{"compound": "AuTa", "space_group": "Cmme", "system": "P = 10 GPa", "method": "r2SCAN meta-GGA", "distance from Ta to its farthest first-shell neighbor [Å]": 3.028, "relative volume variation [%]": -4.653}